{"compound": "tungsten carbide", "space_group": "P-6m2, #187", "system": "WC-type, uniaxial tension along [10-11], other stress components relaxed", "method": "r2SCAN", "true tensile stress (at 1% tensile strain) [GPa]": 6.67, "true tensile stress (at 2.5% tensile strain) [GPa]": 16.1, "true tensile stress (at 5% tensile strain) [GPa]": 29.6, "true tensile stress (at 7.5% tensile strain) [GPa]": 40.0, "true tensile stress (at 10% tensile strain) [GPa]": 46.5, "true tensile stress (at 12.5% tensile strain) [GPa]": 48.4}
{"compound": "Ru", "space_group": "P63/mmc", "system": "ordered alloy with W on 1 of 16 Ru sites, neutral Ru15W cell of symmetry P-6m2, in tension along [0001], other stresses relaxed", "method": "RPBE", "true tensile stress (at 11.9% tensile strain) [GPa]": 40.9, "true tensile stress (at 12.5% tensile strain) [GPa]": 39.5, "true tensile stress (at 12.8% tensile strain) [GPa]": 39.0, "true tensile stress (at 13.1% tensile strain) [GPa]": 38.7, "true tensile stress (at 13.4% tensile strain) [GPa]": 38.3, "true tensile stress (at 13.8% tensile strain) [GPa]": 38.0}